Calculated properties

Calculations on Si substituting for Al at the Σ9 (221)[1-10] symmetric tilt grain boundary in CsCl-type RuAl (one solute atom per 0.80 nm²) with r²SCAN (remark: not checked against measurements) yield a lowest segregation energy, referenced to a substitutional site in bulk RuAl (negative values favour segregation) of -0.32 eV.
Calculations on Al_Ru substitutional defect at the coincidence-site interface of RuAl(110) and TiN(111) with Ti termination of TiN (one antisite atom per 1.64 nm², matched at 13:21 surface cells, rotated by 11.3°, TiN strained by 1.7% and -1.2%) with r²SCAN (remark: not checked against measurements; an idealized interface, with no sites tried inside the TiN) yield a lowest segregation energy, referenced to a substitutional site in bulk RuAl (negative values favour segregation) of -0.10 eV.